DFT results

r2SCAN+rVV10 run on C₃₆H₄₄ (space group P1̄) finished: electron m* at 2° relative to [110] = 1.3 m_0, electron m* at 2° relative to [11̄0] = 24 m_0
r2SCAN run on YAlCO (space group R3̄m) finished: effective mass of conduction electrons within the a–b plane = 0.30 m_0, conduction-band effective mass along c = 3.5 m_0
r2SCAN+rVV10 run on Rb(NH₃)₂I (space group C2/c) finished: electron mass 2° off the c-axis = 0.36 m_0, electron mass parallel to the b-axis = 0.41 m_0, me* at 2° from the (100) plane normal = 0.43 m_0
r2SCAN run on SrGaPaO5 (space group C2/c) finished: conduction-band effective mass along c = 18 m_0
r2SCAN+rVV10 run on Na₃Ac₂PuSe₆ (space group C2/m) finished: electron mass parallel to the b-axis = 10 m_0, me* (5° from [100]) = 33 m_0, effective mass of electrons at an angle of 5° to the normal of the ab plane = 45 m_0
r2SCAN+U+rVV10 run on NaMo₆Br₁₃ (space group P1̄) finished: electron m* at 5° relative to [011] = 9.1 m_0, conduction-band effective mass at 23° to the b direction = 17 m_0
r2SCAN+rVV10 run on Ba2ZrS4 (space group I4/mmm) finished: effective mass of conduction electrons within the a–b plane = 0.20 m_0
r2SCAN run on CeVO4Cl (space group C2/m) finished: electron mass parallel to the b-axis = 10 m_0, electron mass 10° off the c-axis = 30 m_0